Simulation summary

* Br in Ti at 750 K: DFT-r2SCAN Gibbs free energy of grain boundary segregation -0.850 eV, strongest segregation energy -0.969 eV, solute relaxation volume 1.038 Å3
* niobium in silver at 450 K: DFT-r2SCAN Gibbs free energy of grain boundary segregation -0.105 eV, strongest segregation energy -0.136 eV, solute relaxation volume 2.103 Å3
* technetium in titanium at 850 K: DFT-r2SCAN Gibbs free energy of grain boundary segregation -0.861 eV, strongest segregation energy -0.871 eV, solute relaxation volume -4.184 Å3
* sodium in silver at 500 K: DFT-r2SCAN Gibbs free energy of grain boundary segregation -0.287 eV, strongest segregation energy -0.373 eV, solute relaxation volume 3.806 Å3
* beryllium in iridium at 900 K: DFT-r2SCAN Gibbs free energy of grain boundary segregation -0.610 eV, strongest segregation energy -1.108 eV, solute relaxation volume -3.716 Å3
* Sc in Mo at 500 K: DFT-r2SCAN Gibbs free energy of grain boundary segregation -0.604 eV, strongest segregation energy -0.860 eV, solute relaxation volume 2.910 Å3
* platinum in gold at 850 K: DFT-r2SCAN Gibbs free energy of grain boundary segregation -0.097 eV, strongest segregation energy -0.005 eV, solute relaxation volume -2.632 Å3
* chromium in copper at 800 K: DFT-r2SCAN Gibbs free energy of grain boundary segregation -0.309 eV, strongest segregation energy -0.399 eV, solute relaxation volume 3.878 Å3
* fluorine in titanium at 900 K: DFT-r2SCAN Gibbs free energy of grain boundary segregation -0.166 eV, strongest segregation energy -0.149 eV, solute relaxation volume 6.134 Å3
* arsenic in tungsten at 550 K: DFT-r2SCAN Gibbs free energy of grain boundary segregation -1.904 eV, strongest segregation energy -2.464 eV, solute relaxation volume -1.193 Å3
* lithium in silver at 500 K: DFT-r2SCAN Gibbs free energy of grain boundary segregation -0.074 eV, strongest segregation energy -0.082 eV, solute relaxation volume -2.416 Å3
* hydrogen in palladium at 550 K: DFT-r2SCAN Gibbs free energy of grain boundary segregation -0.085 eV, strongest segregation energy -0.282 eV, solute relaxation volume 3.888 Å3
* antimony in aluminum at 400 K: DFT-r2SCAN Gibbs free energy of grain boundary segregation -0.717 eV, strongest segregation energy -1.021 eV, solute relaxation volume 12.263 Å3
* yttrium in copper at 450 K: DFT-r2SCAN Gibbs free energy of grain boundary segregation -1.475 eV, strongest segregation energy -1.650 eV, solute relaxation volume 16.639 Å3
* nitrogen in tungsten at 400 K: DFT-r2SCAN Gibbs free energy of grain boundary segregation -2.917 eV, strongest segregation energy -3.320 eV, solute relaxation volume 7.709 Å3
* chromium in silver at 500 K: DFT-r2SCAN Gibbs free energy of grain boundary segregation -0.019 eV, strongest segregation energy -0.010 eV, solute relaxation volume -0.605 Å3
* Bi in Ti at 450 K: DFT-r2SCAN Gibbs free energy of grain boundary segregation -0.422 eV, strongest segregation energy -0.536 eV, solute relaxation volume 6.766 Å3
* silver in ruthenium at 550 K: DFT-r2SCAN Gibbs free energy of grain boundary segregation -0.761 eV, strongest segregation energy -0.950 eV, solute relaxation volume 3.072 Å3
* Tc solute in hcp Co at 400 K: DFT-r2SCAN Gibbs free energy of grain boundary segregation -0.239 eV, strongest segregation energy -0.319 eV, solute relaxation volume 4.069 Å3
* niobium in titanium at 600 K: DFT-r2SCAN Gibbs free energy of grain boundary segregation -0.241 eV, strongest segregation energy -0.323 eV, solute relaxation volume 1.229 Å3
* Pd in Au at 750 K: DFT-r2SCAN Gibbs free energy of grain boundary segregation -0.065 eV, strongest segregation energy 0.010 eV, solute relaxation volume -2.882 Å3
* nitrogen in gold at 650 K: DFT-r2SCAN Gibbs free energy of grain boundary segregation -0.433 eV, strongest segregation energy -0.647 eV, solute relaxation volume 14.574 Å3
* ruthenium in tantalum at 700 K: DFT-r2SCAN Gibbs free energy of grain boundary segregation -0.285 eV, strongest segregation energy -0.154 eV, solute relaxation volume -5.718 Å3
* zinc in gold at 450 K: DFT-r2SCAN Gibbs free energy of grain boundary segregation -0.154 eV, strongest segregation energy -0.131 eV, solute relaxation volume -3.259 Å3